- Ba2SnPbO6 [C2/m]: vdW-DF-cx (remark: doubtful: the cell and its end members may not have kept one structure) E_mix (ref. BaPbO3 and BaSnO3, both Imma) 6.998 meV per atom